[r2SCAN-D4//ωB97X-D3(BJ)] gaseous FeCl(CO)4, name: tetracarbonylchloroiron (remark: not checked against measurements; the double hybrid and the other functionals disagree): electron affinity at the fixed neutral geometry = 1.98 eV, EA_adiab = 2.85 eV, VDE (anion) = 3.54 eV
[HISS] V_N near the interface of coherently strained Al₀.₂₅Ga₀.₇₅N on GaN(0001), depth 1.6 Å in the GaN, Ga-polar (0001) face against Al₀.₂₅Ga₀.₇₅N, interface 1 (remark: one site in one model; the same calculation in HSE06 missed its lab check): Et − Ev (+3/+1), GaN = 0.89 eV, Et − Ev (+1/0), GaN = 3.60 eV, Et − Ev (0/-1), GaN = 3.66 eV
[ωB97M-V//ωB97X-D3(BJ)] gas-phase dissociation ZrCp2Me2⁻ → ZrCpMe2 + Cp⁻ (remark: not checked against measurements): E_diss at 0 K = 2.75 eV
[LDA on PBEsol geometries] Ru (P6₃/mmc), random distribution of P on the Ru sublattice, concentration of 12.0 per 100 host sites: N(EF) = 0.82 states/(eV atom)
[HSE06 band edges on the r2SCAN+rVV10 line-up] a shorted capacitor of wurtzite GaN (0001) between Cu(111) electrodes, 8 cation planes thick, fcc Cu strained to fit the film, abrupt single-domain model (remark: this method missed its lab check; in GaN, electron barriers came out too high and hole barriers too low): Φn (P pointing away from the interface) = 1.45 eV, electron barrier Φe at the interface with positive bound polarization charge = 1.55 eV, depth of the valence-band maximum below the electrode Fermi level (P away from the interface) = 1.81 eV, φBp at the interface where P points from the film into the electrode = 1.71 eV
[r2SCAN-D4//PBE0-D3(BJ)] gas-phase reaction WF5(NEt2) → WF5 + NEt2 (remark: not checked against measurements): bond dissociation enthalpy, ΔH_298 = 314.4 kJ/mol
[PBEsol ΔSCF on r2SCAN+rVV10 geometries] bare W(110), C atom (in C4H4; bonded to H and 2 C, and to W of the surface) of reacted thiophene (split into C4H4 (on W) and S (on W)), coverage 0.88 per nm² (remark: not checked against measurements; other products may be lower): core-level C 1s binding-energy shift (relative to C bonded to H and 2 C in gaseous thiophene, after adding the adsorbate-free surface's work function) = -1.44 eV
[DFT-HSE06] D022 Al3Ti (I4/mmm), r2SCAN structure: product of bulk resistivity and electron mean free path for current along a, with constant mean free path = 14.1 ×10⁻¹⁶ Ω m², ρλ along the c axis at constant λ = 15.2 ×10⁻¹⁶ Ω m², resistivity-mean free path product ρλ in the constant-λ approximation (from the orientationally averaged conductivity) = 14.4 ×10⁻¹⁶ Ω m²
[DFT-r2SCAN] amorphous InGaZnO₄ quenched at 270 K/ps, In atom (bonded to 6 O; 3.59 Å from the defect) at an O vacancy holding one H (charge +1; as H on metal; the missing O was bonded to 2 In, 1 Ga and 1 Zn; nearest metals Ga at 1.8 Å, In at 2.2 Å, In at 2.3 Å, Zn at 2.4 Å and In at 3.6 Å) (remark: not checked against measurements; a learned potential made the glass; without the cell's charged background, about 0.2 eV higher per unit of positive charge; with the core hole its sign may differ): initial-state In 1s core-level binding energy shift relative to the In average in the defect-free film = -0.06 eV, In 1s binding energy shift in the initial-state approximation, relative to the same atom without the defect = 0.12 eV
[rev-vdW-DF2//r2SCAN+rVV10] amorphous SiO₂ surface with a coverage of 4.1 OH/nm², etch step (*O)3SiF + HCl(g) + H2O(g) → (*O)2SiClF + *OH + H2O(g) (HCl breaking the Si-O back bond, with H2O as the proton's relay), Si site with initial bond lengths Si-F 1.58 Å and Si-O 1.60, 1.61, 1.63 Å, breaking the 1.63 Å bond, 1.45 nm² cell (remark: r2SCAN+rVV10 missed its lab check on barriers; a lower path may exist; one patch of a glass that a learned potential made; one site of one small amorphous model; the reference surface relaxed to a lower form; the surface is metastable, as it has a lower form): ΔE‡ relative to the adsorbed reactants = 1.04 eV, ΔE‡ measured from the separated reactants = 0.06 eV, transition-state energy relative to the adsorbed products = 1.55 eV, overall energy barrier (largest increase from any state to a subsequent one, including desorption) = 1.04 eV
[PBEsol on rescaled r2SCAN geometries] Al₃Sc (Pm-3m), freestanding (111) thin film (t = 1.18 nm), slab of 5 atomic layers, ordered H adlayer (3.5 atoms/nm²) on the top surface, 300 K, transport along [1-21] (remark: not checked against measurements): ballistic electrical conductance per unit transverse length = 4.85 G₀/nm, ballistic conductance normalised to cross-sectional area = 0.319 ×10¹⁵ S/m², ballistic conductance per area normalized to the bulk value = 0.564, conductivity ratio σ/σ_bulk assuming equal, constant relaxation times = 0.292, ballistic conductance relative to the clean film along the same crystal direction = 0.915
[r2SCAN+rVV10] vacuum-separated HfO₂ (101) slab containing 8 cation planes and constructed from the non-centrosymmetric orthorhombic structure (space group Pca2_1), polar c axis, coverage of 1 H₂O per 36 Å² on each face (remark: not checked against measurements; includes the effect of the field from its faces' net charge; it may have no barrier to the lower form; only metastable): slab energy in excess of the bulk crystal and free H₂O at 0 K, divided by the total area of both surfaces = 1.242 J/m^2, energy above the monoclinic bulk (space group P21/c), with H₂O referenced to the free molecule at 0 K = 397.6 meV per cation, excess energy over the most stable geometry identified for the same slab = 22 meV per cation
[B3LYP-D4/C-PCM with no outer waters] aqueous [Mg(C₆H₅O₇)(H₂O)₃]⁻ ion, octahedral, singlet, ligand bound by 1 alcohol OH and 2 carboxyl O, protonated at coordinated alcohol O; ligand, in any protonation state: citrate: min. Mg–O bond length (ligand carboxyl O) = 2.034 Å, maximum bond length d(Mg–O) to the ligand's carboxyl oxygen = 2.055 Å, bond length from Mg to the ligand's alcohol OH = 2.086 Å, distance from Mg to the nearest coordinated water oxygen = 2.081 Å, largest Mg–Ow bond distance = 2.110 Å
[detailed balance with unit sticking on optB88-vdW//rev-vdW-DF2] Cu(hfac)(vtms) adsorbed on Al-terminated θ-CuAl2(001), hfac: hexafluoroacetylacetonate, vtms: vinyltrimethylsilane, SiC5H12 (remark: the same calculation in rev-vdW-DF2 missed its lab check on binding energies): log10 of the rate constant for desorption in s⁻¹ at 200 °C = -19.5, log10 of the rate constant for desorption in s⁻¹ at 300 °C = -12.7, log10 of the rate constant for desorption in s⁻¹ at 400 °C = -8.0
[ωB97M-V/SMD//B3LYP-D4] the aqueous cleavage of the Si-O bond of SiF3-OSi(OH)3 (a cluster model of SiO2) by acid hydrolysis with H3O⁺, 3 further explicit waters, etchant at 1 mol/L, associative path (remark: this method missed its lab check; probably too high, as the hydronium must stay beside the bond): electronic energy change from the isolated reactants to intermediate 3 (adduct) = -18.3 kJ/mol, electronic energy ΔE of transition state 4 (Si–O bond rupture) referenced to the free reactants = -10.2 kJ/mol, electronic energy change from the isolated reactants to the product complex = -21.2 kJ/mol
[PBEsol on rescaled r2SCAN geometries] Cu (Fm-3m), Arᵢ, most stable site, Ar takes a site of Cu and pushes that atom out, Ar next to 13 Cu, host Cu displaced off the lattice sites, Ar taken from Ar gas (remark: not checked against measurements; the small cell strains the interstitial, raising its energy): solution energy without ZPE correction = 9.16 eV, solution energy including r2SCAN zero-point energy = 9.19 eV